Within PBE, Sc3PS7 (R3m) (at 4 GPa) is found to have a calculated Eg (direct) of 1.461 eV.

Within PBEsol, a freestanding sheet of CoBr₂ (biaxial in-plane strain ε = +3%) (remark: doubtful: the gap is so narrow that the bands may be crossed or inverted) is found to have a calculated band gap Eg of 0.1 eV.